DFT results

* Pd2PtAg (No. 160): r2SCAN + SOC orbital moment per Pt atom (M ∥ c) 0.053 μB, μ_orb of Pt (spins ∥ a) 0.109 μB
* BiIrTe (No. 14), 193Ir Mössbauer spectrum: r2SCAN+rVV10 quadrupole splitting ΔEQ of Ir -1.02 mm/s, EFG Vzz (Ir) -6.10 ×10²¹ V/m², asymmetry parameter η of the Ir EFG tensor 0.75
* ZrFe10Si2 (No. 71): r2SCAN + SOC orbital moment μL of Zr for b-axis magnetisation -0.018 μB, orbital moment μL of Si for b-axis magnetisation -0.001 μB, μ_orb of Zr (spins ∥ a) -0.021 μB, μ_orb of Si (spins ∥ a) -0.003 μB
* RbIrO4 (No. 15): r²SCAN magnitude of the Ir quadrupole coupling constant 108 MHz, highest NQR transition frequency for Ir 56.0 MHz
* orthorhombic CaBi2Ta2O9, Mn incorporated on the Ta sublattice (Mn_Ta), in the growth that favours it most: r2SCAN with HSE06 band edges (remark: further charges may be stable) formation energy for EF in the middle of the band gap 0.47 eV
* SrSnV2O8 (No. 15), Si incorporated on the vanadium sublattice (Si_V), in the growth that favours it most: r2SCAN with HSE06 band edges formation energy for EF in the middle of the band gap 1.60 eV
* Ca4Ta6O19 (I23): r²SCAN one-dimensional r.m.s. amplitude of vibration of calcium atoms at 0 K 0.056 Å, one-dimensional r.m.s. amplitude of vibration of tantalum atoms at 0 K 0.032 Å, one-dimensional r.m.s. amplitude of vibration of oxygen atoms at 0 K 0.057 Å
* Y6BiO12 (R-3): r²SCAN net spin moment 0.00 μB/atom
* Y5Ir2 (C2/c), 193Ir Mössbauer spectrum: r²SCAN quadrupole splitting ΔEQ of Ir 3.57 mm/s, EFG Vzz (Ir) 22.6 ×10²¹ V/m², asymmetry parameter η of the Ir EFG tensor 0.39
* ScFe6Ga6 (Immm): r2SCAN + SOC MAE per unit volume 0.15 MJ/m³, magnetocrystalline anisotropy energy 0.028 meV per magnetic atom, anisotropy field 0.45 T, magnetic hardness parameter √(K/(μ₀M_s²)) 0.52, upper bound on (BH)_max 139 kJ/m³
* LiSm2OsO6 (P21/c): r²SCAN magnitude of the Os quadrupole coupling constant 76.6 MHz, highest NQR transition frequency for Os 41.4 MHz
* Y2Mo3O12 (No. 32), hole transport: r2SCAN + SOC (remark: The holes are so heavy that they may hop rather than move in bands, which the calculation assumes) maximum power factor divided by relaxation time at 300 K 1.9 ×10¹⁰ W/(m K² s)
* Sr2Bi2Se5 (No. 164): r2SCAN+rVV10 and r2SCAN hole-polaron mass m_pol 0.99 m₀
* Fr2Fe2Cl7 (No. 8): r2SCAN+U+rVV10 EFG Vzz (Fr) -11.8 ×10²¹ V/m², asymmetry parameter η of the Fr EFG tensor 0.82
* Y3FeGa3Sn2 (P-62m): r2SCAN + SOC MAE per unit volume 0.087 MJ/m³, magnetocrystalline anisotropy energy 0.11 meV per magnetic atom
* Y3IrPd2 (No. 65), 193Ir Mössbauer spectrum: r²SCAN quadrupole splitting ΔEQ of Ir 0.25 mm/s, EFG Vzz (Ir) 1.63 ×10²¹ V/m², asymmetry parameter η of the Ir EFG tensor 0.15
* Li2MnIrO6 (No. 5): r2SCAN + SOC Mn orbital moment for magnetization along [0.17 0 1] -0.020 μB, Ir orbital moment for magnetization along [0.17 0 1] -0.028 μB, Mn orbital moment for magnetization along [1 0 0.10] -0.019 μB, Ir orbital moment for magnetization along [1 0 0.10] -0.010 μB
* Sr6CaMg2 (No. 12): r²SCAN DOS at the Fermi level 1.01 per eV per atom, unrenormalized Sommerfeld coefficient γ0 21.42 mJ/(mol K²)
* o-MgB12C2, H in an interstitial position (H_i): r2SCAN with HSE06 band edges E_ZPL (hole capture, initial charge 0) 1.56 eV, Franck–Condon shift for hole capture at charge 0 0.28 eV, average vibrational quantum for hole capture by a center of charge 0 74 meV, peak photon energy emitted if hole capture by the 0 charge state is radiative 1.29 eV, free-to-bound emission linewidth at 300 K (hole capture in charge state 0) 0.36 eV
* Zr2Ru5Si3 (No. 36): r²SCAN bulk modulus 225 GPa
* Zr4AgAuC2 (No. 38), 197Au Mössbauer spectrum: r²SCAN quadrupole splitting ΔEQ of Au 1.98 mm/s, EFG Vzz (Au) 18.2 ×10²¹ V/m², asymmetry parameter η of the Au EFG tensor 0.40
* Hf3Zr3PtBi2 (P-62m): r²SCAN EFG Vzz (Pt) 28.7 ×10²¹ V/m², asymmetry parameter η of the Pt EFG tensor 0.00, EFG Vzz (Bi) -0.36 ×10²¹ V/m²
* C18H13N3O3 (No. 2): r2SCAN+rVV10 shifted to the HSE06 gap calculated onset–gap separation (E_onset − E_gap) 0.09 eV, linear absorption coefficient (direct transitions, 589 nm) 2.9 per μm
* P63mc CdSe(11-20) on Ia-3 In2O3(100): r2SCAN+rVV10 interface separation energy 0.91 J m-2, interface dipole 0.00 eV